Calculated properties

r²SCAN predicts that S-substituted 3C-SiC (F-43m, 1.56% of the Si sublattice, dopant concentration 7.6×10²⁰ cm⁻³) (neutral dopants in a periodic supercell, lattice constants fixed at the undoped r2SCAN values, -43m site symmetry) (remark: not checked against measurements; another form is close in energy, and other methods may prefer it) has a ⟨d_NN⟩ around S of 1.819 Å, an off-centre displacement of sulfur of 0.00 Å, a mean NN distance d_NN of the replaced atom (undoped host) of 1.887 Å, a mean lattice strain Δa/a on cell relaxation of -0.081 %, a fractional lattice constant change divided by dopant number density of -1.07 Å³ and a computed energy gap change attributable purely to doping-induced lattice strain of -0.002 eV.
r²SCAN+rVV10 gives 2H-phase WSe2 (P63/mmc) with 2.08% S-for-Se substitution (dopant concentration 6.7×10²⁰ cm⁻³) (bulk vdW solid, neutral dopant array, undoped-host lattice parameters from r2SCAN+rVV10, site point group 3m) (remark: not checked against measurements) a ⟨d_NN⟩ around S of 2.411 Å, an off-centre displacement of sulfur of 0.17 Å and a mean NN distance d_NN of the replaced atom (undoped host) of 2.533 Å.